{"formula": "reaction Ru(CH2CHCHCH2)(PhEt)* → Ru(CH2CHCCH2)(PhEt)* + H* on Ru(10-15) precovered with 1.2 PhEt per nm²", "case": "1.69 nm² cell, PhEt: ethylbenzene", "xc": "harmonic transition-state theory on optB88-vdW//rev-vdW-DF2", "remark": "the same calculation in rev-vdW-DF2 missed its lab check on clean surfaces' barriers; an adsorbate's ring lies on the surface, and has nearly left its metal; may be too fast, as any rise to the separated fragments isn't counted", "log10 of the forward rate constant in s⁻¹ at 200 °C": 6.3, "log10 of the forward rate constant in s⁻¹ at 300 °C": 7.6, "log10 of the forward rate constant in s⁻¹ at 400 °C": 8.5}